First-principles data

formula	symmetry	case	theory	density of states within about 0.4 eV of the Fermi level [states/eV per atom]	spin polarisation near the Fermi level [%]	net spin moment of the cell [μB]	largest spin moment on one atom [μB]
Fe6Al2B	P-62m	neutral Fe vacancy (13-fold site), 27-atom cell	r²SCAN	0.490	-47.65	40.88	2.701